Q: What does PET-OMat-S+D3(BJ) (machine-learned potential) give for PbMnI4 (R-3m, no. 166)?
A: The mean atomic volume is 36.4 A^3/atom.

Task: estimate the HSE06@PBE result for Na4Au2SbAs (Amm2, no. 38).
Answer: calculated direct band gap 0.735 eV

Q: What does PET-MAD-S 1.6 (machine-learned potential) give for TaNb2C3 (Immm)?
A: The G_Hill is 124.9 GPa, the modulus of elasticity (Hill average) is 317.3 GPa, the Voigt-Reuss-Hill Poisson ratio ν_VRH is 0.271, the longitudinal acoustic velocity (polycrystalline average) is 6.335 km/s, the transverse sound velocity vt of the polycrystalline aggregate is 3.553 km/s and the elastic-constant Debye temperature TD is 525.1 K.

Task: estimate the r2SCAN+D3(BJ) result for GaAl3P3As (R3m, no. 160).
Answer: reciprocal of the direction-averaged inverse hole effective mass 0.322 mₑ